Simulation summary

[a mean-field microkinetic model on optB88-vdW//rev-vdW-DF2 (worse than guessing on published processes)] Ir(C2H4)2Cp/O₃ thermal ALD process for Ir on Ir(100), doses: 10 Pa for 2 s then 100 Pa for 10 s, with 5 s purges (remark: this model missed its lab check; the model has no sink for the precursor's carbon, so any that stays limits growth; no sign that the precursor is stable; near this end, the outcome rests on a by-product's vapour pressure, which is very unsure; near this end, etching may be this functional's error): T_max of the ALD window (temperature scan from 50 to 400 °C) = 375 °C
[optB88-vdW//rev-vdW-DF2] N2 adsorbed on Mo(110) precovered with 2.3 (Cp) per nm², 1.75 nm² cell (remark: the same calculation in rev-vdW-DF2 missed its lab check on clean surfaces; the clean surface's cell may differ in width): change in adsorption energy relative to the clean surface (positive = weaker binding) = -0.02 eV
[rev-vdW-DF2] reaction Al(EtCp)Cl2* → Al(EtCp)Cl* + Cl* on Al-terminated Ni2Al3(10-11): length of the breaking Al-Cl bond in the transition state = 3.11 Å, ν_imag of the transition state (magnitude, slab frozen) = 62 cm-1, Q_ads^TS (Bader, net) = -2.69 e, zero-point energy correction to the forward activation energy = -0.04 eV
[r²SCAN+rVV10] antimonselite (Sb₂Se₃), Ni interstitial defect (remark: a lower state may be missing): no. of unpaired e⁻ (charge +2) = 0.0, no. of unpaired e⁻ (charge +1) = 1, no. of unpaired e⁻ (charge 0) = 0.0, Ni local moment for q = +1 (PAW sphere) = 0.65 μB
[r²SCAN+rVV10] Q³ α-cristobalite SiO₂(101) surface (4.9 SiOH nm⁻²), band of the rock of CH3 bonded to C (mixed with the twist of CH2 bonded to C and Mo; the higher in wavenumber of 2 such; one mode per cell) at the reacting site after the step O-MoCl4* + AlEt3 → O-MoEtCl3* + AlEt2Cl (earlier: MoCl5 binds at O-H and loses Cl as HCl), supercell cross-section 1.6 nm² (remark: the product may have lower forms): relative contribution of the named vibration to the band = 50 %
[rev-vdW-DF2] reaction CH₃CH(CH₃)OH* → CH₃CH(CH₂)OH* + H* on Ru(0001) precovered with 1.3 DMPD per nm², 1.59 nm² cell, dmpd: 2,4-dimethylpentadienyl (remark: this method missed its lab check on clean surfaces' barriers; any barrier to entering the layer is left out): transition-state level on the energy profile, with the gas-phase reactant as zero = -0.08 eV
[TASK on r²SCAN geometries] InSb (space group F-43m) doped with 4.5×10²⁰ cm⁻³ S occupying 3.12% of the Sb sublattice, periodic impurity array (q = 0), undoped r2SCAN+rVV10 latt. params., w/o SOC (remark: not checked against measurements): number of delocalised electrons contributed per dopant = 1
[r²SCAN on HSE06 geometries] ordered Hf₀.₅Zr₀.₅O₂ (Pc), complex of Y incorporated on the Zr sublattice and Ga incorporated on the Hf sublattice, polar orthorhombic phase, Hf and Zr in alternate (001) planes, charge -1, spin 1/2, about C1 symmetry, nucleus: Hf with 7 O at 2.03 to 2.29 Å, 2.29 Å from the atom with the most spin (remark: this charge is never the stable one; the isotropic part lacks core polarization): A_iso(¹⁷⁷Hf) = -15.2 MHz, ¹⁷⁷Hf anisotropic hyperfine parameter b (A∥ = a + 2b) = -0.48 MHz
[r²SCAN on r²SCAN+rVV10 geometries] amorphous Si₃₆O₇₅H₆ cell representing SiO₂ with one OH per six silicon atoms, reaction Si-O + H2S → Si-SH + H-O of one molecule with one Si-O bond, averaged over 3 representative bonds (remark: the same calculation in r2SCAN+rVV10 missed its lab check on reaction energies; the glass is a bond-switching model; at some sites the attacked bond doesn't fully break): energy of the product minus that of the free molecule plus the empty glass = 1.85 eV
[r2SCAN] c-Si, complex of a Cr interstitial defect and substitutional B, charge 0, C3v symmetry, local vibrational mode: the only one found about its light atoms (remark: further local modes may be missing): kinetic energy distribution (KED) fraction for the B atom in the defect = 0.87, fractional contribution to the mode kinetic energy from a Si neighbour 2.07 Å away from the B of the defect = 0.10, tilt of the defect B atom's oscillation direction away from ⟨111⟩ = 1 °
[ωB97M-V//r²SCAN+rVV10] chlorinated m-HfO₂(-111), Cl areal density 9.2 × 10¹⁴ cm⁻², ligand transfer Cl* + H(Me2amd) → Me2amd* + HCl (Me2amd = N,N'-dimethylacetamidinate), which hands Me2amd to a top Hf atom (originally bonded to 4 O and 3 Cl), 1.31 nm^2 surface supercell (remark: r2SCAN+rVV10 missed its lab check on barriers; a lower path may exist; a surface atom is also pulled from its site; includes the strain of a crowded layer; the saddle may be that of another motion): ΔE‡ relative to the adsorbed state = 2.45 eV, transition-state energy relative to the separated reactants = 1.90 eV
[HSE06 on r²SCAN geometries] amorphous indium gallium oxide with an atomic In:Ga ratio of 1:5, H atom (neighbours Ga at 1.58 Å (which has 3 O), Ga at 2.19 Å (5 O); nearest O at 2.62 and 2.66 Å) at an O vacancy holding one H (charge -1; as H on metal; the missing O was bonded to 3 Ga; nearest metals Ga at 2.0 Å, Ga at 2.2 Å, Ga at 2.2 Å, Ga at 3.4 Å and In at 3.5 Å) (remark: such values missed their lab check, which had only other elements; a learned potential made the glass; it may ionize in a larger cell; metals trap two of the electrons, and in HSE06 such forms are almost never as stable as charge +1): ²H QCC (C_Q) = 0.083 MHz, electric field gradient asymmetry parameter = 0.09